Simulation summary

Q: What does r2SCAN+U and HSE06 give for CaV$_{4}$O$_{10}$ (Pmm2)?
A: The frequency of the strongest IR mode is 537 cm⁻¹, the IR intensity of the most intense mode is 5144 km/mol, the total intensity of the IR-active modes is 16974 km/mol and the maximum polar-mode LO frequency ω$_{LO}$ is 1096 cm⁻¹.

Q: What does r2SCAN+U and HSE06 give for Mn2FeTaO6 (R3)?
A: The frequency of the strongest IR mode is 343 cm⁻¹, the IR intensity of the most intense mode is 3179 km/mol, the total intensity of the IR-active modes is 11274 km/mol and the maximum polar-mode LO frequency ω$_{LO}$ is 789 cm⁻¹.

Task: estimate the r2SCAN result for LaMg$_{2}$TaN$_{4}$ (Pmn2$_{1}$).
Answer: frequency of the strongest IR mode 659 cm⁻¹, IR intensity of the most intense mode 2253 km/mol, total intensity of the IR-active modes 9213 km/mol and maximum polar-mode LO frequency ω$_{LO}$ 844 cm⁻¹

Q: What does r2SCAN+rVV10 and r2SCAN give for Ba$_{4}$SnS$_{5}$ (I4)?
A: The frequency of the strongest IR mode is 117 cm⁻¹, the IR intensity of the most intense mode is 1247 km/mol, the total intensity of the IR-active modes is 4245 km/mol and the maximum polar-mode LO frequency ω$_{LO}$ is 285 cm⁻¹.

Task: estimate the r2SCAN+U and HSE06 result for Ca$_{2}$MnO$_{4}$ (I4/mmm).
Answer: frequency of the strongest IR mode 634 cm⁻¹, IR intensity of the most intense mode 3640 km/mol, total intensity of the IR-active modes 9663 km/mol and maximum polar-mode LO frequency ω$_{LO}$ 868 cm⁻¹

Task: estimate the r2SCAN+U and HSE06 result for huntite-type CeSc$_{3}$(BO$_{3}$)$_{4}$.
Answer: frequency of the strongest IR mode 1221 cm⁻¹, IR intensity of the most intense mode 8248 km/mol, total intensity of the IR-active modes 22289 km/mol and maximum polar-mode LO frequency ω$_{LO}$ 1425 cm⁻¹

Q: What does r2SCAN+rVV10 and r2SCAN give for W$_{7}$MoSe$_{16}$ (P$\bar{6}$m2)?
A: The frequency of the strongest IR mode is 248 cm⁻¹, the IR intensity of the most intense mode is 107 km/mol, the total intensity of the IR-active modes is 323 km/mol and the maximum polar-mode LO frequency ω$_{LO}$ is 334 cm⁻¹.

Task: estimate the r2SCAN result for LuBiO3 (R-3).
Answer: frequency of the strongest IR mode 240 cm⁻¹, IR intensity of the most intense mode 2413 km/mol, total intensity of the IR-active modes 4928 km/mol and maximum polar-mode LO frequency ω$_{LO}$ 608 cm⁻¹

Task: estimate the r2SCAN+rVV10 and PBEsol+U result for CsHoCoSe3 (Cmcm).
Answer: frequency of the strongest IR mode 136 cm⁻¹, IR intensity of the most intense mode 257 km/mol, total intensity of the IR-active modes 958 km/mol and maximum polar-mode LO frequency ω$_{LO}$ 255 cm⁻¹

Task: estimate the r2SCAN result for LiSbO$_{3}$ (Pnna).
Answer: frequency of the strongest IR mode 588 cm⁻¹, IR intensity of the most intense mode 501 km/mol, total intensity of the IR-active modes 3328 km/mol and maximum polar-mode LO frequency ω$_{LO}$ 792 cm⁻¹

Task: estimate the r2SCAN+rVV10 and r2SCAN result for claudetite (As$_{2}$O$_{3}$).
Answer: frequency of the strongest IR mode 616 cm⁻¹, IR intensity of the most intense mode 1077 km/mol, total intensity of the IR-active modes 3810 km/mol and maximum polar-mode LO frequency ω$_{LO}$ 857 cm⁻¹

Q: What does r2SCAN give for TiV$_{2}$O$_{7}$ (Pa$\bar{3}$)?
A: The frequency of the strongest IR mode is 769 cm⁻¹, the IR intensity of the most intense mode is 11011 km/mol, the total intensity of the IR-active modes is 27873 km/mol and the maximum polar-mode LO frequency ω$_{LO}$ is 1029 cm⁻¹.